First-principles data

Q: What does r²SCAN give for Sc2AgZn2 (space group #127)?
A: The width of the hyperbolic region is 0.00 eV and the ⟨ε2^inter⟩ (800–2500 nm) is 29.